At the HSE06 on r2SCAN geometries level, an In atom (neighbours O at 2.05, 2.10, 2.11, 2.11 and 2.22 Å; nearest metal In at 3.16 Å; 4.99 Å from the defect) at an O vacancy (charge +1; the missing O was bonded to 2 In and 2 Ga; nearest metals Ga at 1.8 Å, Ga at 2.2 Å, In at 2.5 Å, In at 2.6 Å and In at 3.6 Å) in amorphous indium gallium oxide with an atomic In:Ga ratio of 3:1 (remark: not checked against measurements; a learned potential made the glass; it may ionize in a larger cell; this method's Ga and In couplings were 30 to 70% too small in two measured radicals; the isotropic part lacks core polarization; this form is never the stable one in HSE06) shows an isotropic ¹¹⁵In HFCC of 189 MHz, a principal hyperfine parameter Aii of ¹¹⁵In (smallest in magnitude) of 186 MHz, a principal ¹¹⁵In hyperfine coupling constant of intermediate magnitude of 186 MHz and a strongest principal hyperfine coupling to the indium-115 nucleus of 196 MHz.
At the PBE0-D3(BJ)/SMD//B3LYP-D4 level, the aqueous Si-N bond-breaking etch reaction between two HF molecules and the SiF₃-N(SiH₃)₂ cluster model of SiN_x (3 further explicit waters, etchant at 1 mol/L, its parts already together, associative path) (remark: this method missed its lab check) shows an Int3 adduct free energy vs. free reactants (25 °C) of -10.3 kJ mol⁻¹, a Gibbs energy of the fourth transition state relative to the separated reactants (Si-N breaks and 2 H transfers, 25 °C) of 10.0 kJ/mol and a Gibbs free energy change from the separated reactants to the product complex at 25 °C of -42.8 kJ mol⁻¹.
According to RPBE ΔSCF on r2SCAN+rVV10 geometries, a C atom (bonded to 3 H and C) of intact adsorbed EtOH on bare Cu(100) (coverage 0.99 per nm²) (remark: the hole is probably overscreened in this small cell) has a C 1s core-level binding energy relative to EF (calibrated against one experimental peak) of 285.07 eV.
According to r2SCAN+rVV10, a free-standing (100) film of 6 cation layers cut from antipolar orthorhombic (Pbca) ZrO2 (indexed on a 10.1 × 5.3 × 5.1 Å cell, with 1 H2O taken up on each face per 27 Å² cell) (remark: this method missed its lab check) has a γ_surf (mean of both faces, relative to the crystal and free H2O at 0 K) of 0.96 J m-2 and a [E(slab + n H₂O) − E(bare slab) − n E(H₂O)]/n of -1.928 eV.
According to DFT (PBEsol), P randomly substituted for Ir in iridium [Fm-3m] (5.8 per 100 lattice sites) has a typical P–P NN distance of 3.70 angstrom, a typical nearest-neighbor distance from P to Ir of 2.40 angstrom and a typical Ir–Ir NN distance of 2.68 angstrom.
At the B2GP-PLYP-D3(BJ)//ωB97X-D3(BJ) level, the gas-phase dissociative ionization e⁻ + LaCl3(NCMe) → LaCl3 + MeCN⁺ + 2 e⁻ (NCMe: acetonitrile) (remark: not checked against measurements) shows a thermodynamic threshold (T = 0 K) of 13.30 eV.
According to r2SCAN meta-GGA, substitutional Ta on the Al sublattice at an anti-phase boundary on (110) in AlIr [Pm-3m] (with a shift of 1/2[1-11], after sliding sideways from the ideal structure) (remark: not checked against measurements; the reference site may not be converged) has a segregation energy at the site closest to the fault plane (negative = bound) of -1.232 eV.
According to HSE06 hybrid DFT, an Al atom (bonded to 4 O at 1.71 to 1.83 Å; 2.0 Å into the amorphous Al2O3 from the interface) in a stack of amorphous Al₂O₃ on an amorphous InGaZn₄O₇ substrate (remark: one small model of the interface) has an IAO atomic charge of aluminum in the electronic ground state of 1.29 e.
At the scalar-relativistic r2SCAN level, an isolated pair of neutral Cl and La atoms (lowest electronic state found) shows a HOMO energy at 1.2 Å of -2.47 eV, a HOMO energy at 1.3 Å of -2.38 eV, a HOMO energy at 1.4 Å of -2.65 eV, a HOMO energy at 1.5 Å of -2.71 eV, a HOMO energy at 1.6 Å of -2.51 eV and a HOMO energy at 1.8 Å of -3.21 eV.
At the r2SCAN+rVV10 level, N in place of O at the 180° domain wall on (100) in polar orthorhombic (Pca21) HfO2 (with the tetragonal pattern reversed and the polar layers in register, charge -1, defect at (0.25, 0.25, 0.25) of the non-polar parent's cell, 4-fold O site, one defect per 51 Å² of wall, wall moving with oxygen crossing the cation plane) (remark: not checked against measurements) shows a pristine-wall migration barrier for the same area of wall of 0.097 eV.
According to RPBE//rev-vdW-DF2, BO adsorbed on the Al-terminated θ-CuAl₂(001) surface (remark: the same calculation in rev-vdW-DF2 missed its lab check) has a ΔEf (vs. BH₃(g), H₂O(g), H₂(g)) of -1.34 eV.
At the r2SCAN+rVV10 level, one CO molecule in a-SiOCN containing 11 at.% H (Si₄₀O₄₀N₁₈C₁₀H₁₄ cell) (at one cell's lowest site, centred 3.05 Å from the nearest atom of the undisturbed glass, closest contact C to H 2.34 Å) (remark: not checked against measurements; the glass is a bond-switching model; for the intact gas, which may also react with the glass) shows a ΔE_sol (free gas → dissolved state, negative if exothermic) of -0.37 eV and a ΔZPE of dissolution of 0.03 eV.
According to HSE06 hybrid DFT, Nb on Hf's site in free-standing monolayer 1T-HfSe2 (remark: such values missed their lab check) has a transition level ε(+/0) measured from the VBM of 0.39 eV, a transition level ε(+/0) measured down from the CBM of 0.97 eV, a CTL (+1/0) w.r.t. vacuum of -5.75 eV, a transition level ε(0/−) measured from the VBM of 0.96 eV, a transition level ε(0/−) measured down from the CBM of 0.40 eV and a CTL (0/-1) w.r.t. vacuum of -5.18 eV.
At the ωB97X-D3(BJ) level, the gas-phase addition of H₂ to MoOF₄ to form MoH(OH)F₄ shows a r(H···H) in the product, broken bond of 3.47 angstrom, a MBO(H···H) in the product, broken bond of 0.00, a d(Mo–H) of the new bond in the product of 1.64 angstrom, a BO_Mayer(Mo–H) of the new bond in the product of 0.92, a d(H–O) of the new bond in the product of 0.98 angstrom and a BO_Mayer(H–O) of the new bond in the product of 0.92.
At the transition-state theory on rev-vdW-DF2//r2SCAN+rVV10 level, the reaction SiH2Cl* + H* → SiH2* + HCl(g) (elimination from an adsorbed fragment; the group's Cl leaves with the other site's H, and its Si atom bonds to that site) at two neighbouring rebonded atoms at a step's foot (Si-SiH2Cl and Si-H) on otherwise hydrogen-terminated Si(001) 2x1 surface with rebonded SB-type steps (4.73 nm² cell) (remark: not checked against measurements) shows a log10 of the rate constant in s⁻¹ at 400 °C of -6.0, a log10 of the rate constant in s⁻¹ at 600 °C of -1.6, a log10 of the rate constant in s⁻¹ at 800 °C of 1.1 and a log10 of the rate constant in s⁻¹ at 1000 °C of 3.0.
According to ωB97M-V//ωB97X-D3(BJ), the gas-phase ligand exchange AlCl3 + SiH(CH3)3 → AlHCl2 + SiCl(CH3)3 (remark: not checked against measurements) has an activation enthalpy ΔH‡ at 298 K for the singlet pathway from isolated reactants of 38.1 kJ mol⁻¹.
According to transition-state theory on rev-vdW-DF2//r2SCAN+rVV10, the reaction Hf(NMe2)4 → HfC8H24N4(H)* (in which the surface's O-H bond parts, with what it took from the surface in brackets; Hf(NMe2)4 = tetrakis(dimethylamido)hafnium) at a full inhibitor layer of butylphosphonic acid (bound by BuPO3H2 + OH* → PC4H10O3* + H2O; 3.3 per nm²) on amorphous HfO₂ surface with an OH density of 6.7 nm⁻² (1.19 nm² cell, gas at 10 Pa) (remark: not checked against measurements; an unconfirmed saddle; one patch of a glass that a learned potential made; with estimated vibrations) has a log10 of the forward rate constant from the adsorbed state (s⁻¹) at 250 °C of -3.3.
According to r2SCAN meta-GGA, Sb substituting for Si at the Σ9 (221)[1-10] symmetric tilt grain boundary in fluorite CoSi2 (one solute atom per 1.27 nm²) (remark: not checked against measurements) has a Rice-Wang change in work of separation per solute atom, solute left in its as-cleaved position (negative if embrittling) of -1.46 eV, a W_sep(segregated) − W_sep(clean), as-cleaved solute position of -0.18 J m-2 and a surface segregation energy from a substitutional site in bulk CoSi₂, solute left at its as-cleaved site (negative if bound) of -2.08 eV.
At the r2SCAN meta-GGA level, an O atom (bonded to 2 In, 1 Ga and 1 Zn; 3.96 Å from the defect) at interstitial H (charge +1; as a hydroxyl; nearest metals Zn at 2.4 Å, Zn at 2.5 Å, In at 2.8 Å, Ga at 3.0 Å and In at 3.1 Å) in amorphous In-Ga-Zn oxide (In:Ga:Zn = 2:1:2) (remark: not checked against measurements; a learned potential made the glass; without the cell's charged background, about 0.2 eV higher per unit of positive charge; with the core hole its sign may differ) shows an initial-state contribution to the O 1s binding energy shift from the average over O atoms in the defect-free film of 0.43 eV and a change in the atom's initial-state O 1s binding energy on introducing the defect of 0.19 eV.
According to r2SCAN + Boltzmann transport with a constant relaxation time, NaSi₆ [Cmcm] (r2SCAN structure, axes a < b < c) (remark: this method missed its lab check on Hall coefficients for a constant mean free path; so anisotropic that a polycrystal's value can lie far from the mean) has a weak-field ordinary Hall coefficient at 295 K with the magnetic field along the a axis of -14.1 ×10⁻¹⁰ m³/C, a low-field Hall coefficient R0 for H ∥ b at T = 295 K of -3.17 ×10⁻¹⁰ m³/C, a low-field ordinary RH (295 K, H ∥ c) of -1.49 ×10⁻¹⁰ m³/C and a direction-averaged ordinary low-field Hall coefficient RH at 295 K (negative for electrons) of -6.26 ×10⁻¹⁰ m³/C.
At the harmonic transition-state theory on RPBE//rev-vdW-DF2 level, the reaction Rh(acac)(cod)* → Rh(CH3C(O)CHC(CH2)O)(cod)* + H* on Rh(111) (acac: acetylacetonate, cod: 1,5-cyclooctadiene) shows a log10(k_rev/s⁻¹) at 300 °C, per site at unit coverages of 6.8 and a log10 of the reaction probability per incident gas molecule at 300 °C of -15.3.
According to HSE06 on r2SCAN geometries, an H on metal at an O vacancy holding two H (charge 0) in amorphous indium zinc oxide with an atomic In:Zn ratio of 5:1 (remark: such values missed their lab check, which had only other elements; a learned potential made the glass) has a mean magnitude of the ²H quadrupolar coupling constant C_Q over 4 sites of 0.041 MHz, a smallest absolute ²H quadrupole coupling constant C_Q among 4 sites of 0.026 MHz, a maximum magnitude of the ²H quadrupolar coupling constant C_Q over 4 sites of 0.054 MHz and a 1σ dispersion in the magnitude of C_Q (e²qQ/h) for ²H over 4 sites of 0.012 MHz.
According to r2SCAN+rVV10, a C atom (bonded to H, O and C) of intact adsorbed MeCHO on OH-terminated amorphous Al₂O₃ (7.2 OH nm⁻²) (coverage 0.90 per nm²) (remark: one small patch, and a learned potential made the glass; the surface is metastable, as it has a lower form; at best metastable, as a reacted form is lower) has an internuclear distance of the carbon-hydrogen bond of 1.10 angstrom, an internuclear distance of the carbon-oxygen bond of 1.23 angstrom, a carbon–carbon bond length of 1.47 angstrom and a vertical position with respect to the top non-H surface atom prior to adsorption of 0.7 angstrom.
According to r2SCAN meta-GGA, a Zn atom (neighbours O at 1.90, 1.91 and 2.03 Å; H at 1.80 Å; nearest metal Ga at 3.07 Å; 1.8 Å from the defect) at an O vacancy holding one H (charge +1; as H on metal; the missing O was bonded to 1 In, 1 Ga and 1 Zn; nearest metals Zn at 1.9 Å, Ga at 2.0 Å, In at 2.2 Å, Ga at 2.6 Å and Ga at 2.9 Å) in amorphous InGaZnO₄ (a-InGaZnO₄) (remark: such values missed their lab check; a learned potential made the glass) has a zinc-67 quadrupolar coupling C_Q of 19.5 MHz and a quadrupole asymmetry parameter η of 0.82.
According to PW6B95-D3(BJ)//ωB97X-D3(BJ), the exchange reaction MoO₂I₂(g) + AlCl₃(g) → MoO₂ClI(g) + AlCl₂I(g) (remark: not checked against measurements) has a reaction enthalpy ΔHr (298 K) of 14.3 kJ mol⁻¹.
At the DFT (PBEsol) level, the band of the Si-H stretch of SiH bonded to Cl and two O (one mode per cell) at the reacting site after the step O-SiHCl2* + H2O → O-SiHCl(OH)* + HCl (earlier: SiHCl3 binds at O-H and loses Cl as HCl) on amorphous SiO2 with 4.1 OH per nm² (1.5 nm² cell) (remark: not checked against measurements; one small patch, and a learned potential made the glass; the product may have lower forms; rough, from few k-points) shows an IR band intensity per simulation cell (sum over both field directions parallel to the surface) of 32 km/mol.
According to scalar-relativistic CCSD(T), a single gas-phase pair of neutral Y and Ru atoms (lowest electronic state found, head-on collision, by centre-of-mass energy) (remark: not checked against measurements) has a minimum interatomic separation R_min in a collision at 10 eV of 1.499 angstrom, a minimum interatomic separation R_min in a collision at 30 eV of 1.339 angstrom, a minimum interatomic separation R_min in a collision at 100 eV of 1.117 angstrom, a minimum interatomic separation R_min in a collision at 300 eV of 0.904 angstrom and a minimum interatomic separation R_min in a collision at 1000 eV of 0.666 angstrom.
According to DD-PBE0 on HSE06 geometries, the V_{C}-V_{Si} complex in 3C-silicon carbide [F-43m] (3C polytype, charge 0, spin 1, about C3v symmetry) (remark: such values missed their lab check; not corrected for spin contamination) has a spin-spin dipolar zero-field splitting parameter D of 1830 MHz and a spin-spin ZFS parameter abs(ESS) of 0.00 MHz.
At the rev-vdW-DF2 level, the band of the O-H stretch of weakly hydrogen-bonded OH bonded to three Mg (3 modes per cell) at the reacting site after the step O-H* + SiMe3(NMe2) → O-SiMe3* + HNMe2 on hydroxylated MgO(111), with 13.1 bridging OH per nm² (0.9 nm² cell) (remark: such values missed their lab check in r2SCAN+rVV10; the product may have lower forms) shows an intensity-weighted harmonic frequency ΣI_iω_i/ΣI_i of 3814 cm-1.
According to r2SCAN meta-GGA, polar orthorhombic (Pca21) Hf₀.₅Zr₀.₅O₂ with Ge on 6.25% of the cation sites ((111) film at -1% biaxial strain, one quasi-random Hf15Zr15Ge2O64 cell) (remark: not checked against measurements) has a unit-cell dimension a of 5.286 angstrom, a unit-cell dimension along the b axis of 5.006 angstrom and a c-axis length of 5.046 angstrom.
At the DFT (PBEsol) level, the step along [-12-10] (that of faces tilted towards (0001)) on the (10-11) surface of Ru [P63/mmc] (unreconstructed, terrace ending in a close pair of planes, one layer high, from the vicinal (20-23) surface with terraces 10.8 Å wide, second lowest-energy edge termination in PBEsol, whose least coordinated atom is Ru with 7 neighbours, for the Ru atom with 7 neighbours within 3.15 Å) shows an atomic shift from the bulk-truncated position perpendicular to the vicinal plane (positive toward the vacuum) of -0.13 angstrom, an average relative bond-length change Δd/d_bulk of -2.4 % and an εd − EF (occupied states only) of -2.51 eV.
At the scalar-relativistic r2SCAN level, a single gas-phase pair of neutral H and Pt atoms (lowest electronic state found, spin-unrestricted) shows a total spin squared ⟨S²⟩ at an interatomic distance of 1.3 Å of 0.75.